First-principles data

1. product complex of the gas-phase protolysis Al(CH3CH(CH3)O)(CH3)2 + CH3SH → Al(CH3S)(CH3)2 + CH3CH(CH3)OH, calculated as a singlet: ωB97X-D3(BJ) relative entropy at 298 K and 1 bar (vs. separated reactants) -182.1 J/(mol K), Σq_Hirshfeld (atoms of reactant 1) 0.05 e
2. hydroxylated β-Ga2O3(010), with 5.8 terminal OH and 5.8 bridging OH per nm², surface O atom (bonded to H and Ga, and to Zn of the adsorbate; level with the adsorbate-free surface's top heavy atom; one of 2 alike) beside the adsorbed product of the step O-ZnEt* + H2O → O-Zn(OH)* + C2H6 (earlier: ZnEt2 binds at O-H and loses Et as C2H6), coverage 0.73 per nm²: HSE06 ΔSCF on r²SCAN+rVV10 geometries (remark: its lab check passed, but had no case like this; the product may have lower forms) binding energy E<sub>b</sub> of the oxygen 1s level with respect to the vacuum level of the surface without adsorbates (calibrated to one measured line) 537.28 eV, O 1s CLS relative to the substrate component 1.53 eV
3. hydroxylated m-HfO<sub>2</sub>(-111) slab with 2.3 singly coordinated and 2.3 bridge-bonded OH groups per nm² of surface, surface O atom (bonded to 3 Hf, and to Ga of the adsorbate; 1.4 Å below the adsorbate-free surface's top heavy atom) beside the adsorbed product of the step O-H* + Ga(NMe2)3 → O-Ga(NMe2)2* + HNMe2, 0.76 nm⁻² coverage: PBEsol ΔSCF on r²SCAN+rVV10 geometries (remark: its lab check passed, but had no case like this; the product may have lower forms) binding energy E<sub>b</sub> of the oxygen 1s level with respect to the vacuum level of the surface without adsorbates (calibrated to one measured line) 535.36 eV, O 1s CLS relative to the substrate component 0.01 eV
4. As vacancy in the interface region of Al<sub>2</sub>O<sub>3</sub> on As-terminated GaAs(001), 3.6 Å into the GaAs from interface 1, the upper As-terminated (001) face of GaAs against Al2O3, at a site bonded to 4 Ga: HSE06 (remark: one site in one model; one charge is only metastable; includes a wider rearrangement of the stack; the defect moves or rebonds away from this site; this method missed its lab check; includes rebonding) vertical trap level above E<sub>V</sub> of GaAs, charge state +2 → +1 0.56 eV, relaxation energy after the vertical transition from charge +2 to +1 1.08 eV, configuration-coordinate difference ΔQ between the +2 and +1 charge states 16.1 amu^½ Å
5. In-Ga-Zn oxide (amorphous, 10:1:1 metal atomic ratio), In atom (with a share of the trapped electrons; neighbours O at 2.10, 2.20, 2.24 and 2.26 Å; nearest metal In at 2.75 Å; 2.78 Å from the defect) at an O vacancy holding one H (charge -1; as H on metal; the missing O was bonded to 4 In; nearest metals In at 2.0 Å, In at 2.4 Å, Zn at 2.6 Å, In at 2.8 Å and In at 2.8 Å): r2SCAN (remark: a learned potential made the glass; it may ionize in a larger cell; metals trap two of the electrons, and in HSE06 such forms are almost never as stable as charge +1; includes a lasting rearrangement of the glass) sphere-projected s population difference for the same atom (defective minus defect-free) 0.17
6. the reaction MoO(OH)Cl2* → MoO2Cl2* + H* on Mo/Si-terminated tetragonal MoSi2(110): r²SCAN+rVV10//rev-vdW-DF2 (remark: this method puts whole depositions too far uphill) reaction energy for separately adsorbed reactants and products 0.01 eV
7. the aqueous cleavage of the Sn-O bond of SnF3-OSi(OH)3 (a cluster model of a silicate of Sn) by HCl, 3 further explicit waters, etchant at 1 mol/L, its parts already together, a path on which the metal first binds the new group: PBE0-D3(BJ)/SMD//B3LYP-D4 (remark: this method missed its lab check; the change with temperature is unreliable; the metal has fewer neighbors than in many solids, so may react far more easily than its film; the metal may hold too few waters; ωB97M-V's barriers on metals are below measured ones; forms with a further bridge, which can be much lower, were left out) per-bond log10 TST rate (rate in s⁻¹) for 1 M preassociated etchant at T = 80 °C 4.9
8. TaIr (Pmma): r2SCAN (remark: not checked against measurements; the lattice has imaginary phonons at 295 K in one or more functionals) ballistic conductance per unit area across the (001) plane 0.721 ×10¹⁵ S/m², ballistic conductance per unit area across the (100) plane 0.644 ×10¹⁵ S/m², ballistic conductance per unit area across the (010) plane 0.954 ×10¹⁵ S/m², ballistic conductance per unit area across the (110) plane 0.956 ×10¹⁵ S/m², ballistic conductance per unit area across the (101) plane 0.725 ×10¹⁵ S/m², ballistic conductance per unit area across the (011) plane 0.959 ×10¹⁵ S/m²
9. wurtzite ZnO (P6<sub>3</sub>mc, #186), Zn-site Al (Al<sub>Zn</sub>), charge +1, C3v symmetry, local vibrational mode: the highest of 5, 2-fold degenerate: r2SCAN fractional contribution of the defect's aluminum atom to the kinetic energy of the mode 0.40, proportion of the vibrational mode's kinetic energy carried by an O neighbour 1.79 Å away from the Al of the defect (greatest share of 3 such neighbours) 0.19, fraction of the mode's kinetic energy on an O atom 1.79 Å from the defect's Al (2nd largest fraction among 3 such atoms) 0.18, fraction of the mode's kinetic energy on an O atom 1.79 Å from the defect's Al (3rd largest fraction among 3 such atoms) 0.18
10. diamond-cubic Ge, Fe at an interstitial site (Fe<sub>i</sub>), at the measured lattice, charge +1, spin 3/2, about C3v symmetry, nucleus: Ge with 4 Ge at 2.43 to 2.49 Å and 1 Fe at 2.57 Å, 2.57 Å from the atom with the most spin: DD-PBE0 on HSE06 geometries (remark: the isotropic part lacks core polarization) ⁷³Ge isotropic HF parameter a 0.68 MHz, anisotropic ⁷³Ge hyperfine coupling constant b (A∥ = a + 2b) 0.45 MHz
11. wurtzite GaN (P63mc), F on N's site next to In on Ga's site, charge +1, spin 1/2, about Cs symmetry, nucleus: Ga with 3 N at 1.90 to 1.91 Å and 1 F at 2.10 Å, 3.33 Å from the atom with the most spin, mean of 2 alike: DD-PBE0 on HSE06 geometries (remark: this charge is never the stable one) e²qQ/h for ⁶⁹Ga 76.8 MHz, spin-up minus spin-down electron count in the atom's Voronoi cell 0.044 electrons
12. ordered Ga<sub>0.875</sub>Al<sub>0.125</sub>As (F-43m, #216), Ga-site Co (Co<sub>Ga</sub>), atomically ordered alloy, substitution at the 4a Wyckoff site, 4 neighbouring As atoms, average site–As distance 2.46 Å: r2SCAN Bader charge on Co for defect charge state q = 0 0.49 e, Bader charge on Co for defect charge state q = -1 0.53 e
13. bare anatase TiO2(101), C atom (bonded to H, 2 C and Co; one of 5 alike) of intact adsorbed CoCp(CO)2, coverage 0.86 per nm²: HSE06 ΔSCF on r²SCAN+rVV10 geometries (remark: its lab check passed, but had no case like this) binding energy E<sub>b</sub> of the carbon 1s level with respect to the vacuum level of the surface without adsorbates (calibrated to one measured line) 290.47 eV
14. the gas-phase ligand exchange MoH3Cl + SiH4 → MoH4 + SiH3Cl: r²SCAN-D4//ωB97X-D3(BJ) (remark: not checked against measurements) ΔH of reaction at 298 K 74.8 kJ mol⁻¹
15. aqueous-phase B–N bond cleavage of B(NH<sub>2</sub>)(OH)–NHB(NH<sub>2</sub>)<sub>2</sub> by molecular HF (cluster model of boron nitride), 3 additional explicit H₂O, etchant at 1 mol L⁻¹, associative reaction path: r²SCAN-D4/SMD//B3LYP-D4 (remark: this method missed its lab check; probably overstates the barrier, as another protonated group would leave first) overall free-energy barrier ΔG‡ (25 °C, largest climb from the reactants or any earlier minimum) 36.0 kJ mol⁻¹, log10 k (Eyring, per bond, k in s⁻¹, 25 °C, 1 M etchant) 6.5
16. 3R-MoS2 (R3m), Li on Mo's site, with the pure elements as reservoirs: HSE06 (remark: a hybrid suits this metal reservoir poorly; not checked against measurements) energy of defect formation with the Fermi level at the gap centre 4.53 eV, q minimizing the formation energy E<sub>f</sub>(q) at E<sub>F</sub> = E<sub>g</sub>/2 above the VBM -1 e, formation energy at the VBM for charge state 0 5.07 eV, formation energy at the VBM for charge state -1 5.18 eV, formation energy at the VBM for charge state -2 5.91 eV, formation energy at the VBM for charge state -3 7.14 eV
17. reaction Sc(acac)3* → Sc(acac)2* + acac* on Al/Sc-terminated Al3Sc(111) precovered with 10.3 Sc per nm², 2.03 nm² cell, acac: acetylacetonate: r²SCAN+rVV10//rev-vdW-DF2 (remark: the same calculation in rev-vdW-DF2 missed its lab check on clean surfaces' barriers; the saddle has no imaginary mode on a rigid slab) E<sub>TS</sub> relative to the gas-phase reactant -11.68 eV
18. CH<sub>3</sub>CHC adsorbed on the (10-11) facet of Ni<sub>2</sub>Al<sub>3</sub> with Al as the terminating layer: rev-vdW-DF2 net Bader charge of the adsorbate -2.63 e, work function change upon adsorption at one adsorbate per 1.21 nm² 0.05 eV, wavenumber of the stiffest harmonic adsorbate mode 2984 cm^-1
19. theta-Al<sub>2</sub>O<sub>3</sub>, vacancy-H pair (V<sub>Al</sub>–H<sub>i</sub>), Cs geometry, charge q = -2: PBEsol at r²SCAN's lattice H–O bond length at the defect (100-site supercell, single k-point) 0.979 angstrom, H···O separation between the defect's hydrogen atom and the nearest acceptor it points towards in the 100-site cell with a single k-point 2.151 angstrom
20. silicon (111) with a full monolayer of OH, one on each top-layer atom, etch step (*Si)3Si(OH) + H2O(g) → (*Si)2Si(OH)2 + *SiH (H2O breaking the Si-Si back bond), 1.15 nm² supercell: transition-state theory on HSE06-D3(BJ)//r²SCAN+rVV10 with a ωB97M-V cluster correction (remark: r2SCAN+rVV10 missed its lab check on barriers) base-10 logarithm of the reaction rate in s⁻¹ per unoccupied site, starting from the gaseous reactant at 1 Torr and 250 °C -10.1, base-10 logarithm of the reaction rate in s⁻¹ per unoccupied site, starting from the gaseous reactant at 1 Torr and 600 °C -5.5, log base 10 of the per-second reaction rate constant of the adsorbed species at 25 °C -18.6, log base 10 of the per-second reaction rate constant of the adsorbed species at 250 °C -5.3, log base 10 of the per-second reaction rate constant of the adsorbed species at 600 °C 1.9
21. gaseous TeCl(OSiMe3), name: chloro(trimethylsiloxo)tellurium: G0W0@ωB97X-D3(BJ)//ωB97X-D3(BJ) (remark: not checked against measurements) binding energy of occupied level 8, counted from the highest, with levels of like energy grouped 13.3 eV, binding energy of occupied level 9, counted from the highest, with levels of like energy grouped 13.7 eV, binding energy of occupied level 10, counted from the highest, with levels of like energy grouped 14.2 eV, binding energy of occupied level 11, counted from the highest, with levels of like energy grouped 14.6 eV, binding energy of occupied level 12, counted from the highest, with levels of like energy grouped 14.8 eV, binding energy of occupied level 13, counted from the highest, with levels of like energy grouped 16.3 eV
22. 4H-SiC (P6<sub>3</sub>mc, #186), F-vacancy pair (F<sub>C</sub>–V<sub>Si</sub>), 0 charge state in 4H, slightly distorted from Cs to C1 symmetry: PBEsol at r²SCAN's lattice average distance between the defect F atom and 2 neighboring Si atoms 1.944 angstrom
23. clean (111) surface of copper, Si atom (bonded to 3 O and C) of intact adsorbed SiMe(OMe)3, 1.14 nm⁻² coverage: r²SCAN ΔSCF on r²SCAN+rVV10 geometries (remark: its lab check passed, but had no case like this; the hole is probably overscreened in this small cell) BE(Si 2p3/2) relative to the Fermi edge with single-line experimental calibration 102.72 eV
24. CH<sub>2</sub>OH on Ru(0001) in the presence of preadsorbed acac (2.5 ligands/nm²), 1.59 nm² cell, acac: acetylacetonate: optB88-vdW//rev-vdW-DF2 (remark: the same calculation in rev-vdW-DF2 missed its lab check on clean surfaces) E<sub>form</sub> (ref. CH<sub>4</sub>(g), H<sub>2</sub>O(g), H<sub>2</sub>(g)) 0.84 eV
25. α-CaF<sub>2</sub>, Y-vacancy pair (Y<sub>Ca</sub>–V<sub>Ca</sub>), most stable configuration of each charge state: HSE06 (remark: not checked against measurements) transition level ε(-/0) measured from the VBM 1.46 eV, pressure coefficient of ε(0/-1) − E<sub>V</sub> 30 meV/GPa, ∂(E<sub>CBM</sub> − ε(0/-1))/∂P 46 meV/GPa
26. gaseous MoCp2(NH2), name: amidobis(cyclopentadienyl)molybdenum: G0W0@ωB97X-D3(BJ)//ωB97X-D3(BJ) (remark: not checked against measurements) binding energy of occupied level 7, counted from the highest, with levels of like energy grouped 9.1 eV, binding energy of occupied level 8, counted from the highest, with levels of like energy grouped 9.3 eV, binding energy of occupied level 9, counted from the highest, with levels of like energy grouped 9.7 eV, binding energy of occupied level 10, counted from the highest, with levels of like energy grouped 11.5 eV, binding energy of occupied level 11, counted from the highest, with levels of like energy grouped 12.3 eV, binding energy of occupied level 12, counted from the highest, with levels of like energy grouped 13.1 eV
27. surface step SiH<sub>4</sub>* → SiH<sub>3</sub>* + H* on the Ni termination of δ-Ni<sub>2</sub>Si(100) (cell axes b < a < c) covered beforehand with 5.7 CO per nm², 1.05 nm² surface supercell: harmonic transition-state theory on optB88-vdW//rev-vdW-DF2 (remark: the same calculation in rev-vdW-DF2 missed its lab check on clean surfaces' barriers; the layer rearranges into a higher form than its reference, and a lower one may exist; it may split as it lands; no saddle was found on the path) base-10 logarithm of the forward reaction rate constant in s⁻¹ at 200 °C 12.5, base-10 logarithm of the forward reaction rate constant in s⁻¹ at 300 °C 12.7, base-10 logarithm of the forward reaction rate constant in s⁻¹ at 400 °C 12.8
28. BN (F-43m), Cu on B's site, net spin 1 μB at charge -1 and 0 μB at charge -2: HISS (remark: this method missed its lab check) transition level ε(2-/-) measured from the VBM 4.21 eV, transition level ε(2-/-) measured down from the CBM 2.44 eV
29. ordered Ga<sub>0.25</sub>Al<sub>0.75</sub>P (P-43m, #215), Ga-site Zn (Zn<sub>Ga</sub>), alloy with ordered site occupancies: HSE06 (remark: a further charge may be stable; not checked against measurements) highest stable charge state 0.00 e, lowest stable defect charge state -1 e
30. F⁻-assisted Ge–Si bond oxidation by H<sub>2</sub>O<sub>2</sub> in water for the GeH(SiH<sub>3</sub>)<sub>2</sub>-SiH<sub>3</sub> cluster model of SiGe, 3 extra waters included explicitly, relative to the preassociated etchant at 1 M, multistep oxidation path: LC-ωPBE-D3(BJ)/SMD//B3LYP-D4 (remark: this method missed its lab check; the change with temperature is unreliable; ωB97M-V's barriers for Ge and SiGe are far above those from measured etch rates) per-bond log10 TST rate (rate in s⁻¹) for 1 M preassociated etchant at T = 80 °C -8.2
31. gaseous Sn(iPr)(NMe2), name: (dimethylamido)(isopropyl)tin: binary-encounter-Bethe (BEB) theory on G0W0 levels//ωB97X-D3(BJ) (remark: not checked against measurements) electron kinetic energy at the ionisation cross-section peak (E<sub>peak</sub>) 67 eV
32. MgZnO<sub>2</sub> in space group Pmc2₁ doped to 1.3×10²¹ cm⁻³ with Nb on the Zn sublattice (6.25% of sites), ordered alloy, neutral dopants in a periodic supercell, undoped r2SCAN lattice parameters: r2SCAN (remark: not checked against measurements) change in Fermi level penetration into the conduction band caused by the spin–orbit interaction (undoped host, rigid-band model, matched electron concentration) 0.000 eV